Simulation summary

We ran AM05 on Al2InGa3As4N2 [Cm] (remark: doubtful: it includes the strain energy of another functional's geometry) and found that its energy relative to the composition-weighted average of Al2InGa3As6 and Al2InGa3N6 in their P31m forms is 125.4 meV per atom.